First-principles data

zinc-blende GaP (space group F-43m, No. 216), O at the P position, charge +1, atom: Ga with 3 P at 2.30 Å, 3.1 Å from the defect / PBEsol ΔSCF on r2SCAN geometries (remark: such values missed their lab check, which had only other elements) / ΔEB(Ga 2p) relative to the perfect crystal: 0.81 eV
ionizing collision of an electron with a free BCl3(AsH3) molecule producing BCl2(AsH3) + Cl⁺ + 2e / ωB97M-V//ωB97X-D3(BJ) (remark: not checked against measurements) / thermodynamic threshold (T = 0 K): 17.69 eV
bare (100)-oriented Ge surface reconstructed into a p(2×2) pattern of tilted dimers, reaction B2H6 → B2H5* + H*, 1.28 nm² cell / HSE06-D3(BJ)//r2SCAN+rVV10 (remark: r2SCAN+rVV10 missed its lab check on barriers; a lower path may exist; other bonds change too) / activation barrier from the adsorbed state: 0.64 eV / ETS − E(separated reactants): 0.18 eV
the gas-phase dissociative electron attachment e⁻ + CoCl → Co⁻ + Cl / CCSD(T)//ωB97X-D3(BJ) (remark: not checked against measurements; spin-contaminated) / thermodynamic threshold (T = 0 K): 2.88 eV
amorphous In-Ga-Zn-O (In:Ga:Zn = 5:1:6), Zn atom (bonded to 4 O; 2.91 Å from the defect) at an O vacancy holding one H (charge -1; as H on metal; the missing O was bonded to 1 In, 1 Ga and 2 Zn; nearest metals Zn at 2.0 Å, In at 2.1 Å, Zn at 2.3 Å, Ga at 2.4 Å and Zn at 2.9 Å) / HSE06 on r2SCAN geometries (remark: such values missed their lab check; a learned potential made the glass; it may ionize in a larger cell; metals trap two of the electrons, and in HSE06 such forms are almost never as stable as charge +1; the sign means little, as η is near 1) / ⁶⁷Zn quadrupole coupling constant (C_Q): 21.4 MHz
Rh self-diffusion along the coincidence interface of Rh(111) with TiN(001), matched at 16:11 surface cells, rotated by 4.3°, TiN strained by 2.4% and -0.8% / DFT-r2SCAN (remark: this method missed its lab check; an idealized interface) / rhodium vacancy formation energy: 1.10 eV / Rh self-interstitial formation energy: 3.91 eV
monoclinic ZrO2, space group P21/c, doped with neodymium (12.5% of cation sites) and containing 3.12% compensating oxygen vacancies, stress-free, one quasi-random Zr28Nd4O62 cell / DFT-PBEsol (remark: not checked against measurements) / smallest pseudocubic lattice constant: 5.192 Å / intermediate pseudocubic lattice constant: 5.250 Å / longest pseudocubic lattice parameter: 5.338 Å
amorphous Ga-Zn-O with Ga:Zn = 5:1, O atom (bonded to 3 Ga; 3.29 Å from the defect) at an O vacancy holding one H (charge -1; as H on metal; the missing O was bonded to 2 Ga and 2 Zn; nearest metals Ga at 1.4 Å, Ga at 1.7 Å, Ga at 2.1 Å, Ga at 3.0 Å and Ga at 3.6 Å) / DFT-r2SCAN (remark: not checked against measurements; a learned potential made the glass; metals trap two of the electrons, and in HSE06 such forms are almost never as stable as charge +1; without the cell's charged background, about 0.2 eV higher per unit of positive charge; with the core hole its sign may differ) / initial-state O 1s binding energy relative to the average for oxygen in the defect-free film: 0.50 eV / initial-state chemical shift of the O 1s XPS binding energy from the same atom's defect-free value: 0.33 eV
amorphous InGaZnO4, In atom (bonded to 6 O; 3.84 Å from the defect) at an O vacancy (charge +2; the missing O was bonded to 1 In, 1 Ga and 2 Zn; nearest metals Zn at 1.9 Å, Ga at 2.1 Å, Zn at 2.5 Å, In at 3.0 Å and Ga at 3.1 Å) / DFT-r2SCAN (remark: not checked against measurements; a learned potential made the glass; without the cell's charged background, about 0.2 eV higher per unit of positive charge; with the core hole its sign may differ) / initial-state In 1s binding energy relative to the average for indium in the defect-free film: -0.18 eV / initial-state chemical shift of the In 1s XPS binding energy from the same atom's defect-free value: 0.29 eV
substitutional N impurity at a lattice site 2.5 Å beneath the (110) surface of Cu, N relaxes off the site / rev-vdW-DF2 (remark: metastable, as a structure with a displaced host atom lies lower) / vertical position of N above the clean surface's outermost atoms: -3.59 Å / shift of N from its lattice site: 1.63 Å / d_min(N–Cu): 1.90 Å / AIM atomic charge q_N: -1.02 e / largest host-lattice atomic displacement u_max: 0.14 Å
N2O(ads) → NO(ads) + N(ads) on Ru(0001) at a PhEt precoverage of 1.3 nm⁻², 1.59 nm² cell, PhEt: ethylbenzene / harmonic transition-state theory on rev-vdW-DF2 (remark: this method missed its lab check on clean surfaces' barriers) / log10 of the forward rate constant in s⁻¹ at 200 °C: 11.6 / log10 of the forward rate constant in s⁻¹ at 300 °C: 11.9 / log10 of the forward rate constant in s⁻¹ at 400 °C: 12.0 / log10 of the reverse rate coefficient in s⁻¹ per surface site at 300 °C, for unit coverages of the reacting species: -6.2 / common logarithm of the reaction probability per surface collision from the gas phase at 300 °C, layer blocking not included: 0.0
H-transfer step from adsorbed Rh(CH2CHCH2)3 to the Rh(111) surface, Rh(CH2CHCH2)3* → Rh(CH2CHCH2)2(CH2CHCH)* + H* / optB88-vdW//rev-vdW-DF2 (remark: the same calculation in rev-vdW-DF2 missed its lab check; it probably has a faster way to split) / intrinsic activation energy of the surface step, from the adsorbed reactant: 0.73 eV / transition-state energy relative to the gas-phase reactant: -0.60 eV
CH3NH2* → CH3* + NH2* on the Si-terminated C49-TiSi2(021) surface (a < c < b) / rev-vdW-DF2 / transition-state C–N bond length for the bond being broken: 2.27 Å / ν‡ (magnitude of the imaginary frequency, fixed slab): 511 cm^-1 / Bader charge on the adsorbate in the transition state (net): -0.51 e / ΔZPE‡ (forward): -0.20 eV
Si dangling bond bonded to two O atoms and one Si atom near the interface between SiO2 and Si(110), 1.4 Å into the amorphous SiO2 from interface 1, total charge 0, reaction: Si-H + HF → Si-F + H2 / r2SCAN+rVV10 + transition-state theory with a kT/h prefactor (remark: one path at one site in one model; not checked against measurements) / log10(kf/s⁻¹) with zero-point energy correction at 125 °C: -3.7 / log10(kf/s⁻¹) with zero-point energy correction at 400 °C: 3.3
BF3 adsorbed on the Ir(111)(2×2)-O surface with O in fcc hollows at 1/4 ML, coverage 0.98 per nm², intact / r2SCAN+rVV10 (remark: not checked against measurements; a bond of the surface opens) / adsorption energy (negative if bound): -0.51 eV
baddeleyite-type HfO2, Li at the Hf position, charge -2, spin 1/2, about C1 symmetry, nucleus: O with 1 Li at 1.93 Å and 2 Hf at 1.95 to 2.02 Å, 2.81 Å from the atom with the most spin / r2SCAN on HSE06 geometries (remark: this charge is never the stable one; in a test radical the isotropic part was over 25% off the all-electron value) / isotropic part of the ¹⁷O hyperfine tensor: -7.48 MHz / ¹⁷O dipolar hyperfine coupling T (A∥ = a_iso + 2T): -4.94 MHz